crystal & symmetry & functional & result \\
\hline
tetragonal Pd12In3Bi & P4/mmm, #123 & DFT-r2SCAN & states at the Fermi level per eV per atom of its element (Pd 4d) 0.62; states at the Fermi level per eV per atom of its element (In 5s) 0.17; states at the Fermi level per eV per atom of its element (In 5p) 0.16; states at the Fermi level per eV per atom of its element (Bi 6s) 0.024; states at the Fermi level per eV per atom of its element (Bi 6p) 0.24 \\
1T-PdTe2 & - & r2SCAN+rVV10 & states at the Fermi level per eV per atom of its element (Pd 4d) 0.31; states at the Fermi level per eV per atom of its element (Te 5s) 0.033; states at the Fermi level per eV per atom of its element (Te 5p) 0.49 \\
ZrInAl2 & P4/mmm & DFT-r2SCAN & states at the Fermi level per eV per atom of its element (Zr 4d) 0.97; states at the Fermi level per eV per atom of its element (In 5s) 0.056; states at the Fermi level per eV per atom of its element (In 5p) 0.27; states at the Fermi level per eV per atom of its element (Al 3p) 0.20 \\
monoclinic Ca2Pt2In3 & C2/m, #12 & DFT-r2SCAN & states at the Fermi level per eV per atom of its element (Ca 3d) 0.24; states at the Fermi level per eV per atom of its element (Pt 5d) 0.15; states at the Fermi level per eV per atom of its element (In 5s) 0.043; states at the Fermi level per eV per atom of its element (In 5p) 0.38 \\
orthorhombic Ca3Rh2Si2 & Pbcm, #57 & DFT-r2SCAN & states at the Fermi level per eV per atom of its element (Ca 3d) 0.19; states at the Fermi level per eV per atom of its element (Rh 4d) 0.36; states at the Fermi level per eV per atom of its element (Si 3p) 0.45 \\
tetragonal Sc6NiRh & I4/mmm, #139 & DFT-r2SCAN & states at the Fermi level per eV per atom of its element (Sc 3d) 0.69; states at the Fermi level per eV per atom of its element (Ni 3d) 0.45; states at the Fermi level per eV per atom of its element (Rh 4d) 0.27 \\
LaNi3In6 & Pmmn & DFT-r2SCAN & states at the Fermi level per eV per atom of its element (La 5d) 0.64; states at the Fermi level per eV per atom of its element (La 4f) 0.092; states at the Fermi level per eV per atom of its element (Ni 3d) 0.48; states at the Fermi level per eV per atom of its element (In 5s) 0.051; states at the Fermi level per eV per atom of its element (In 5p) 0.25 \\
orthorhombic Ti3AuAl2 & Cmmm, #65 & DFT-r2SCAN & states at the Fermi level per eV per atom of its element (Ti 3d) 0.79; states at the Fermi level per eV per atom of its element (Au 5d) 0.17; states at the Fermi level per eV per atom of its element (Al 3p) 0.19 \\
orthorhombic HfNiP & Pnma, #62 & DFT-r2SCAN & states at the Fermi level per eV per atom of its element (Hf 5d) 0.67; states at the Fermi level per eV per atom of its element (Ni 3d) 0.44; states at the Fermi level per eV per atom of its element (P 3p) 0.10 \\
monoclinic MgMn2AsO4 & C2/c, #15 & r2SCAN+U & states at the Fermi level per eV per atom of its element (Mn 3d) 0.007; states at the Fermi level per eV per atom of its element (As 4s) 0.009; states at the Fermi level per eV per atom of its element (As 4p) 0.070; states at the Fermi level per eV per atom of its element (O 2p) 0.010 \\
orthorhombic TiW2Si6 & C222, #21 & DFT-r2SCAN & states at the Fermi level per eV per atom of its element (Ti 3d) 1.07; states at the Fermi level per eV per atom of its element (W 5d) 0.54; states at the Fermi level per eV per atom of its element (Si 3p) 0.082 \\
hexagonal Sc3Ir3Ge2B & P-62m, #189 & DFT-r2SCAN & states at the Fermi level per eV per atom of its element (Sc 3d) 0.37; states at the Fermi level per eV per atom of its element (Ir 5d) 0.29; states at the Fermi level per eV per atom of its element (Ge 4s) 0.008; states at the Fermi level per eV per atom of its element (Ge 4p) 0.18; states at the Fermi level per eV per atom of its element (B 2p) 0.16 \\
Au2InSb & R-3m & DFT-r2SCAN & states at the Fermi level per eV per atom of its element (Au 5d) 0.11; states at the Fermi level per eV per atom of its element (In 5s) 0.11; states at the Fermi level per eV per atom of its element (In 5p) 0.40; states at the Fermi level per eV per atom of its element (Sb 5s) 0.038; states at the Fermi level per eV per atom of its element (Sb 5p) 0.80 \\
tetragonal YbOs2P2 & I4/mmm, #139 & DFT-r2SCAN & states at the Fermi level per eV per atom of its element (Yb 5d) 0.27; states at the Fermi level per eV per atom of its element (Yb 4f) 0.92; states at the Fermi level per eV per atom of its element (Os 5d) 0.33; states at the Fermi level per eV per atom of its element (P 3p) 0.088 \\
tetragonal MgPd7Sb2As2 & I4/mmm, #139 & DFT-r2SCAN & states at the Fermi level per eV per atom of its element (Pd 4d) 0.23; states at the Fermi level per eV per atom of its element (Sb 5s) 0.064; states at the Fermi level per eV per atom of its element (Sb 5p) 0.51; states at the Fermi level per eV per atom of its element (As 4s) 0.030; states at the Fermi level per eV per atom of its element (As 4p) 0.60 \\
CaSbTe2 & P4/mmm & r2SCAN+rVV10 & states at the Fermi level per eV per atom of its element (Ca 3d) 0.020; states at the Fermi level per eV per atom of its element (Sb 5s) 0.024; states at the Fermi level per eV per atom of its element (Sb 5p) 0.92; states at the Fermi level per eV per atom of its element (Te 5s) 0.031; states at the Fermi level per eV per atom of its element (Te 5p) 0.14 \\
cubic Ba2PtInO6 & Fm-3m, #225 & DFT-r2SCAN & states at the Fermi level per eV per atom of its element (Ba 5d) 0.086; states at the Fermi level per eV per atom of its element (Pt 5d) 1.74; states at the Fermi level per eV per atom of its element (In 5s) 0.001; states at the Fermi level per eV per atom of its element (In 5p) 0.030; states at the Fermi level per eV per atom of its element (O 2p) 0.50 \\
Ca2TlN & Cmcm & DFT-r2SCAN & states at the Fermi level per eV per atom of its element (Ca 3d) 0.14; states at the Fermi level per eV per atom of its element (Tl 6s) 0.029; states at the Fermi level per eV per atom of its element (Tl 6p) 0.70; states at the Fermi level per eV per atom of its element (N 2p) 0.13 \\
orthorhombic Ca2NiPtSn4 & Amm2, #38 & DFT-r2SCAN & states at the Fermi level per eV per atom of its element (Ca 3d) 0.23; states at the Fermi level per eV per atom of its element (Ni 3d) 0.39; states at the Fermi level per eV per atom of its element (Pt 5d) 0.17; states at the Fermi level per eV per atom of its element (Sn 5s) 0.070; states at the Fermi level per eV per atom of its element (Sn 5p) 0.27 \\
MnRhPtCu & Pmmm & DFT-r2SCAN & states at the Fermi level per eV per atom of its element (Mn 3d) 0.23; states at the Fermi level per eV per atom of its element (Rh 4d) 1.21; states at the Fermi level per eV per atom of its element (Pt 5d) 0.55; states at the Fermi level per eV per atom of its element (Cu 3d) 0.37 \\
tetragonal Ba2Ir3PdSb4 & P-4m2, #115 & DFT-r2SCAN & states at the Fermi level per eV per atom of its element (Ba 5d) 0.43; states at the Fermi level per eV per atom of its element (Ir 5d) 0.69; states at the Fermi level per eV per atom of its element (Pd 4d) 0.36; states at the Fermi level per eV per atom of its element (Sb 5s) 0.031; states at the Fermi level per eV per atom of its element (Sb 5p) 0.42 \\
tetragonal CaPd4Si4 & P4_2/nmc, #137 & DFT-r2SCAN & states at the Fermi level per eV per atom of its element (Ca 3d) 0.28; states at the Fermi level per eV per atom of its element (Pd 4d) 0.20; states at the Fermi level per eV per atom of its element (Si 3p) 0.31 \\
orthorhombic SrLaAu3 & Cmcm, #63 & DFT-r2SCAN & states at the Fermi level per eV per atom of its element (Sr 4d) 0.42; states at the Fermi level per eV per atom of its element (La 5d) 0.99; states at the Fermi level per eV per atom of its element (La 4f) 0.092; states at the Fermi level per eV per atom of its element (Au 5d) 0.047 \\
tetragonal LaIrPdP2 & P4/nmm, #129 & DFT-r2SCAN & states at the Fermi level per eV per atom of its element (La 5d) 0.31; states at the Fermi level per eV per atom of its element (La 4f) 0.084; states at the Fermi level per eV per atom of its element (Ir 5d) 0.26; states at the Fermi level per eV per atom of its element (Pd 4d) 0.32; states at the Fermi level per eV per atom of its element (P 3p) 0.27 \\